Computed values

At the ωB97M-V//ωB97X-D3(BJ) level, S⁻ formation via the gas-phase ion-pair process BaS + e → S⁻ + Ba⁺ + e (remark: not checked against measurements) shows a thermodynamic energy threshold E_thr at 0 K of 7.42 eV.

At the r2SCAN+rVV10 level, the etch step (*Si)SiF3 + HF(g) + HF(g) → *SiH + HF(g) + SiF4(g) (HF breaking the last Si-Si back bond, with a second HF as the proton's relay; once the site has reacted with 2 HF) on Si(110):H (1 H per top Si) (1.25 nm² cell) (remark: not checked against measurements; may include the relief of strain in an etched pit) shows an overall reaction energy (isolated reactants to isolated products) of -2.60 eV, a final-state energy relative to the separated reactants (products still adsorbed) of -3.09 eV and a total desorption energy of the two gaseous products of 0.50 eV.

At the transition-state theory on optB88-vdW//r2SCAN+rVV10 level, the reaction Ru(C5H5)* + H2 → RuH* + CpH on hydroxylated monoclinic ZrO2(-111), with 4.5 bridging OH per nm², carrying the product of O-H* + RuCp2 → O-Ru(C5H5)* + CpH (1.33 nm² cell, gas at 10 Pa) (remark: not checked against measurements; a lower path may exist; the precursor's own reaction is doubtful; with estimated vibrations) shows a base-10 logarithm of the unimolecular rate constant from the adsorbed state in s⁻¹ at 250 °C of -9.6.

At the DD-RSH-CAM level, the ruthenium interstitial in zinc blende ZnTe (remark: a lower state may be missing; spin-orbit coupling matters here, and is left out; less sure for a partly filled d or f shell; this method missed its lab check) shows an ε(+1/0) − Ev of 1.12 eV and a donor ionization energy (+1/0) of 1.69 eV.